Computed values

* Nb2CS MAX phase in P63/mmc: DFT-r2SCAN temperature coefficient of resistivity at room temperature 0.38 % per K, electrical resistivity at 77 K 6.8 μΩ cm, 300 K resistivity of a 8 nm line along the most conductive of the three axes 44 μΩ cm, current-weighted electron mean free path at room temperature 2.9 nm, τ_Drude (300 K) 4.3 fs, κel at room temperature from the Wiedemann–Franz relation 16 W/m·K
* Ir3V in No. 221: PBEsol with spin–orbit coupling temperature coefficient of resistivity at room temperature 0.37 % per K, electrical resistivity at 77 K 1.8 μΩ cm, 300 K resistivity of a 8 nm line along the most conductive of the three axes 27 μΩ cm, current-weighted electron mean free path at room temperature 9.1 nm, τ_Drude (300 K) 13 fs, κel at room temperature from the Wiedemann–Franz relation 56 W/m·K
* PdSnY in No. 189: PBEsol with spin–orbit coupling temperature coefficient of resistivity at room temperature 0.35 % per K, electrical resistivity at 77 K 6.2 μΩ cm, 300 K resistivity of a 8 nm line along the most conductive of the three axes 33 μΩ cm, current-weighted electron mean free path at room temperature 9.3 nm, τ_Drude (300 K) 18 fs, κel at room temperature from the Wiedemann–Franz relation 23 W/m·K
* Heusler LiNi2Sn: DFT-r2SCAN temperature coefficient of resistivity at room temperature 0.35 % per K, electrical resistivity at 77 K 1.8 μΩ cm, 300 K resistivity of a 8 nm line along the most conductive of the three axes 21 μΩ cm, current-weighted electron mean free path at room temperature 11 nm, τ_Drude (300 K) 12 fs, κel at room temperature from the Wiedemann–Franz relation 79 W/m·K
* InPt2Y in No. 194: DFT-r2SCAN temperature coefficient of resistivity at room temperature 0.35 % per K, electrical resistivity at 77 K 4.5 μΩ cm, 300 K resistivity of a 8 nm line along the most conductive of the three axes 34 μΩ cm, current-weighted electron mean free path at room temperature 6.9 nm, τ_Drude (300 K) 9.4 fs, κel at room temperature from the Wiedemann–Franz relation 32 W/m·K
* PtZn3 in I4/mmm: PBEsol with spin–orbit coupling temperature coefficient of resistivity at room temperature 0.35 % per K, electrical resistivity at 77 K 2.2 μΩ cm, 300 K resistivity of a 8 nm line along the most conductive of the three axes 22 μΩ cm, current-weighted electron mean free path at room temperature 12 nm, τ_Drude (300 K) 11 fs, κel at room temperature from the Wiedemann–Franz relation 69 W/m·K
* InNb6Ru in No. 200: DFT-r2SCAN temperature coefficient of resistivity at room temperature 0.37 % per K, electrical resistivity at 77 K 8.4 μΩ cm, 300 K resistivity of a 8 nm line along the most conductive of the three axes 73 μΩ cm, current-weighted electron mean free path at room temperature 2.7 nm, τ_Drude (300 K) 6.8 fs, κel at room temperature from the Wiedemann–Franz relation 13 W/m·K
* MgCu2-type Al2Sr: DFT-r2SCAN temperature coefficient of resistivity at room temperature 0.37 % per K, electrical resistivity at 77 K 2.2 μΩ cm, 300 K resistivity of a 8 nm line along the most conductive of the three axes 37 μΩ cm, current-weighted electron mean free path at room temperature 8.0 nm, τ_Drude (300 K) 9.8 fs, κel at room temperature from the Wiedemann–Franz relation 42 W/m·K
* full-Heusler GaRu2Ti: DFT-r2SCAN temperature coefficient of resistivity at room temperature 0.37 % per K, electrical resistivity at 77 K 3.2 μΩ cm, 300 K resistivity of a 8 nm line along the most conductive of the three axes 37 μΩ cm, current-weighted electron mean free path at room temperature 4.1 nm, τ_Drude (300 K) 9.1 fs, κel at room temperature from the Wiedemann–Franz relation 29 W/m·K
* NaAg2 in Fd-3m: DFT-r2SCAN temperature coefficient of resistivity at room temperature 0.34 % per K, electrical resistivity at 77 K 1.3 μΩ cm, 300 K resistivity of a 8 nm line along the most conductive of the three axes 26 μΩ cm, current-weighted electron mean free path at room temperature 24 nm, τ_Drude (300 K) 22 fs, κel at room temperature from the Wiedemann–Franz relation 120 W/m·K
* D88 pentatitanium trisilicide: DFT-r2SCAN temperature coefficient of resistivity at room temperature 0.39 % per K, electrical resistivity at 77 K 4.9 μΩ cm, 300 K resistivity of a 8 nm line along the most conductive of the three axes 38 μΩ cm, current-weighted electron mean free path at room temperature 4.8 nm, τ_Drude (300 K) 16 fs, κel at room temperature from the Wiedemann–Franz relation 16 W/m·K
* LaNiP in No. 194: DFT-r2SCAN temperature coefficient of resistivity at room temperature 0.37 % per K, electrical resistivity at 77 K 10 μΩ cm, 300 K resistivity of a 8 nm line along the most conductive of the three axes 71 μΩ cm, current-weighted electron mean free path at room temperature 4.6 nm, τ_Drude (300 K) 13 fs, κel at room temperature from the Wiedemann–Franz relation 11 W/m·K